First-principles data

B20 NiSi
functional: DFT (PBE)
density of states within about 0.2 eV of the Fermi energy: 0.342 states/eV per atom

6R-TaS2 (R3m), sheet, 1 layer
functional: r2SCAN+D3(BJ)-ATM+SOC
density of states within about 0.2 eV of the Fermi energy: 0.673 states/eV per atom

Pt2Rh, (0001) film, about 14 Å thick ({111} on the underlying cubic axes), with Ir for the outermost Pt
functional: DFT (PBEsol)
density of states within about 0.2 eV of the Fermi energy: 1.651 states/eV per atom

Ti<sub>2</sub>BC (P2<sub>1</sub>/m, monoclinic)
functional: rev-vdW-DF2
density of states within about 0.2 eV of the Fermi energy: 0.415 states/eV per atom